DFT-PBEsol run on Ta5TiC3Si3 [Cm], -2.25% biaxial strain in the (001) plane, other dimensions held finished: computed energy gap = 0.00 eV
rSCAN run on HfNiSi [F4̄3m, cubic], -2.25% equibiaxial strain in (001) finished: strain energy per atom = 17.88 meV atom⁻¹, mean in-plane stress (negative in compression) = -8.117 GPa
DFT-PBEsol run on In4GaP5 [Imm2], -1.5% uniaxial strain along [001] finished: me* = 0.06 mₑ
DFT-PBEsol run on PtRh₂Ni₃Al₆ [Pmm2, orthorhombic], +3% equibiaxial strain in (100) finished: density of electronic states g(E) within roughly 0.4 eV on either side of the Fermi level = 0.407 states/eV per atom, strain energy per atom = 16.29 meV atom⁻¹, mean in-plane stress (negative in compression) = 7.203 GPa
PET-OMat-S (machine-learned potential) run on Ga₄AlP₂As₃ [I4̄m2, tetragonal] finished: lowest zone-center optical phonon frequency (negative if imaginary) = 61.45 cm-1
DFT-r2SCAN run on TiNb₂N₃ [P3̄m1, trigonal] (remark: doubtful: the k-mesh, or the interpolation on it, may be too coarse) finished: density of electronic states g(E) within roughly 0.2 eV on either side of the Fermi level = 0.451 states/eV per atom
DFT-PBE run on AgWO₃ [Pm3̄m, cubic] finished: formation energy from the elements = -1.49 eV/atom
DFT-PBE run on CaHfPd7Hg3 [Pm], on the lattice of CaHfCu7Hg3 finished: density of electronic states g(E) within roughly 0.4 eV on either side of the Fermi level = 0.377 states/eV per atom
PET-OMat-S (machine-learned potential) run on SmS [Fm-3m], -2% uniaxial strain along [110] finished: strain energy per atom = 0.859 meV atom⁻¹, uniaxial stress (+ tensile, − compressive) = -0.700 GPa
DFT-PBEsol run on RuCo₃Si₈ [R3̄m, rhombohedral], under 2 GPa pressure finished: density of electronic states g(E) within roughly 0.4 eV on either side of the Fermi level = 0.346 states/eV per atom
DFT-r2SCAN run on CaAu₂Si₂ [I4/mmm, tetragonal], under 6 GPa pressure finished: density of electronic states g(E) within roughly 0.2 eV on either side of the Fermi level = 0.239 states/eV per atom
DFT (LDA) run on wurtzite ZnS, under uniaxial strain of +2.25% in the [0001] direction finished: computed energy gap = 2.07 eV; vs experiment: unstrained ZnS (2H, P63mc): band gap = 3.91 eV (2 K, gap at Gamma)
MACE-MPA-0 (machine-learned potential) run on Mn₃Pt [Pm3̄m, cubic] (remark: not the ground state) finished: G_VRH = 80.00 GPa, VRH-averaged elastic modulus E = 199.8 GPa, second-order elastic constant C11 = 191.5 GPa, second-order elastic constant C12 = 103.3 GPa, second-order elastic constant C44 = 119.1 GPa, ν (Hill average) = 0.249
DFT-PBEsol run on CsRbTiBr₃I₃ [C2, monoclinic] (remark: doubtful) finished: me* = 1.33 mₑ
DFT-PBE run on ScZnAlO₄ [R3m, rhombohedral] finished: me* = 0.41 mₑ
DFT-PBEsol run on AsIn₃O₆ [R3, rhombohedral] finished: formation energy from the elements = -1.45 eV/atom
DFT-PBE run on antiperovskite ZnCo₃C, non-spin-polarized (remark: doubtful) finished: density of electronic states g(E) within roughly 0.4 eV on either side of the Fermi level = 0.947 states/eV per atom
rSCAN run on VAl₃O₆ [R3, rhombohedral], -3% equibiaxial strain in (0001) finished: magnetic moment = 0.20 Bohr magnetons per atom
HSE06@PBE run on RbAlSiO₄ [P6₃, hexagonal], +3% strain along the [112̄0] axis, no transverse cell relaxation finished: computed minimum direct energy gap = 6.104 eV
HSEsol run on CdHgSe2 [P-4m2], on the lattice of ZnHgSe2 finished: computed energy gap = 0.81 eV
DFT-PBEsol run on Pb2SSe [P3m1] finished: direction-averaged hole mass mh (harmonic mean) = 0.259 mₑ, second-order elastic constant C11 = 55.27 GPa, second-order elastic constant C12 = 57.37 GPa, second-order elastic constant C13 = 10.19 GPa, second-order elastic constant C33 = 72.49 GPa
PET-OMat-S (machine-learned potential) run on Al₃AsSb₂ [Imm2, orthorhombic] finished: lowest zone-center optical phonon frequency (negative if imaginary) = 65.76 cm-1
DFT-PBEsol run on ordered In₀.₅Al₀.₅N [P3m1, trigonal], cell parameters taken from ScAlN₂ finished: direction-averaged hole mass mh (harmonic mean) = 0.627 mₑ
rev-vdW-DF2 run on HfTiSe₂Te₂ [P3m1, trigonal] finished: density of electronic states g(E) within roughly 0.2 eV on either side of the Fermi level = 0.324 states/eV per atom